SrZn2Cl6 (C2/m)
functional: r2SCAN
average Cl nearest-neighbor distance: 2.266 Å

Li3H3I2ClBr3 (Cm)
functional: r2SCAN
average Cl nearest-neighbor distance: 1.297 Å
average I nearest-neighbor distance: 1.643 Å

Au2K2ICl3 (Cm)
functional: PBEsol
average Cl nearest-neighbor distance: 2.267 Å
average I nearest-neighbor distance: 2.513 Å

AlRbBr5Cl (P1)
functional: r2SCAN
average Cl nearest-neighbor distance: 2.137 Å

VCsOBr2Cl2 (C2)
functional: r2SCAN
average Cl nearest-neighbor distance: 2.249 Å
average Br nearest-neighbor distance: 2.460 Å